Calculated properties

Compound  Symmetry  System  Theory  Result  expt.
Li3ZnGaS4  P1  spin polarisation off  r²SCAN  density 2.79 g cm⁻³; E_coh per atom 3.52 eV atom⁻¹  -
AlVO2(BO3)  P-1  -  r2SCAN+U  density 4.02 g cm⁻³; formation energy with respect to competing phases 23 meV atom⁻¹  -
Sn2GeO6  P-31m  -  r2SCAN+rVV10  density 6.99 g cm⁻³; formation energy with respect to competing phases 223 meV atom⁻¹; E_coh per atom 4.83 eV atom⁻¹  -
Nb4Si  P4_2/mmc  -  r²SCAN  density 7.85 g cm⁻³; formation energy with respect to competing phases 62 meV atom⁻¹; E_coh per atom 6.41 eV atom⁻¹; density of states at the Fermi level 0.94 per eV per atom  Nb4Si (hexagonal): density = 8.01 g/cm³ (theoretical density)
Co2Zr2TaN5  C2/m  -  r²SCAN  density 8.16 g cm⁻³; formation energy with respect to competing phases 121 meV atom⁻¹; E_coh per atom 6.34 eV atom⁻¹  -
AsF  Cmce  -  r2SCAN+rVV10  density 4.47 g cm⁻³; formation energy with respect to competing phases 228 meV atom⁻¹; E_coh per atom 3.28 eV atom⁻¹  -
La3CuO5  P2_1/m  spin polarisation off  r²SCAN  density 5.91 g cm⁻³; E_coh per atom 6.46 eV atom⁻¹  -
TcAlC2  P6_3/mmc  -  r²SCAN  density 6.60 g cm⁻³; formation energy with respect to competing phases 307 meV atom⁻¹; E_coh per atom 6.21 eV atom⁻¹  -
CaAl2HfO6  C2/c  -  r²SCAN  density 5.05 g cm⁻³; formation energy with respect to competing phases 10 meV atom⁻¹; E_coh per atom 6.75 eV atom⁻¹  -
HfTi2N4  C2/m  -  r²SCAN  density 7.33 g cm⁻³; formation energy with respect to competing phases 57 meV atom⁻¹; E_coh per atom 6.69 eV atom⁻¹; density of states at the Fermi level 0.03 per eV per atom  -
AuTaO4  C2/c  -  r²SCAN  density 9.08 g cm⁻³; formation energy with respect to competing phases 55 meV atom⁻¹; E_coh per atom 5.60 eV atom⁻¹  -
Zn3Bi2  P4_2/nmc  spin polarisation off  r2SCAN+rVV10  density 7.78 g cm⁻³; E_coh per atom 1.85 eV atom⁻¹; density of states at the Fermi level 0.097 per eV per atom  -
Mn2W2O9  C2/c  -  r²SCAN  density 6.99 g cm⁻³; formation energy with respect to competing phases 45 meV atom⁻¹; E_coh per atom 5.88 eV atom⁻¹  -
Ru2SiO6  P2_1  -  r²SCAN  density 5.47 g cm⁻³; formation energy with respect to competing phases 52 meV atom⁻¹; E_coh per atom 5.56 eV atom⁻¹; density of states at the Fermi level 0.24 per eV per atom  -
BaY2S4  Cmcm  -  r²SCAN  density 4.05 g cm⁻³; E_coh per atom 5.62 eV atom⁻¹  BaY2S4 (CaFe2O4 type, Pnma): density = 4.03 g/cm³ (X-ray density)
K8Ag2WS8  C2  -  r²SCAN  density 2.62 g cm⁻³; formation energy with respect to competing phases 38 meV atom⁻¹; E_coh per atom 3.38 eV atom⁻¹  -
Ho2Rh3Ge5  Ibam  -  r²SCAN  density 9.46 g cm⁻³; formation energy with respect to competing phases 4 meV atom⁻¹; density of states at the Fermi level 0.42 per eV per atom  -
V2ZnSi3  P-1  -  r²SCAN  density 5.41 g cm⁻³; formation energy with respect to competing phases 94 meV atom⁻¹; E_coh per atom 4.46 eV atom⁻¹; density of states at the Fermi level 0.47 per eV per atom  -
LuAl3O6  P4/nmm  -  r²SCAN  density 4.89 g cm⁻³; formation energy with respect to competing phases 249 meV atom⁻¹; E_coh per atom 6.44 eV atom⁻¹  -
YPSe3  P-1  -  r2SCAN+rVV10  density 4.63 g cm⁻³; formation energy with respect to competing phases 102 meV atom⁻¹; E_coh per atom 4.25 eV atom⁻¹  -
Fe4S3  P6_3  -  r2SCAN+rVV10  density 4.42 g cm⁻³; formation energy with respect to competing phases 72 meV atom⁻¹; E_coh per atom 4.52 eV atom⁻¹  -
Hf2GeO2  P-1  -  r²SCAN  density 10.54 g cm⁻³; formation energy with respect to competing phases 73 meV atom⁻¹; E_coh per atom 6.94 eV atom⁻¹; density of states at the Fermi level 0.13 per eV per atom  -
CoNb8N9  P-6m2  -  PBEsol  density 7.77 g cm⁻³; density of states at the Fermi level 0.16 per eV per atom  -
VO2(M1)  P21/c  -  r²SCAN  density 4.72 g cm⁻³; formation energy with respect to competing phases 15 meV atom⁻¹; E_coh per atom 6.07 eV atom⁻¹; density of states at the Fermi level 0.42 per eV per atom  density = 4.65 g/cm³ (monoclinic, X-ray density), cohesive energy = 5.9241 eV per atom (monoclinic, 0 K)
Nb3N  P6322  -  r²SCAN  density 8.10 g cm⁻³; formation energy with respect to competing phases 62 meV atom⁻¹; E_coh per atom 6.75 eV atom⁻¹; density of states at the Fermi level 0.71 per eV per atom  -
InThMo2N5  P3  -  r²SCAN  density 8.87 g cm⁻³; formation energy with respect to competing phases 126 meV atom⁻¹; E_coh per atom 5.58 eV atom⁻¹; density of states at the Fermi level 0.11 per eV per atom  -
Nb2CN  R-3m  -  r²SCAN  density 7.93 g cm⁻³; formation energy with respect to competing phases 85 meV atom⁻¹; E_coh per atom 7.22 eV atom⁻¹; density of states at the Fermi level 0.29 per eV per atom  -
Hf2TiN4  P2/c  -  r²SCAN  density 8.78 g cm⁻³; E_coh per atom 6.98 eV atom⁻¹  -
Ag3CuF6  P2_1/c  -  r²SCAN  density 6.21 g cm⁻³; formation energy with respect to competing phases -19 meV atom⁻¹; E_coh per atom 3.22 eV atom⁻¹  -
CaRuSb2Te6  Pm  -  r²SCAN  density 6.06 g cm⁻³; formation energy with respect to competing phases 67 meV atom⁻¹; E_coh per atom 3.21 eV atom⁻¹; density of states at the Fermi level 0.06 per eV per atom  -
Sc2BeC2  I4/mmm  -  r²SCAN  density 3.22 g cm⁻³; E_coh per atom 5.92 eV atom⁻¹; density of states at the Fermi level 0.301 per eV per atom  -
Tl2SnCl6  Fm-3m  -  r²SCAN  density 4.88 g cm⁻³; formation energy with respect to competing phases -63 meV atom⁻¹; E_coh per atom 2.94 eV atom⁻¹  -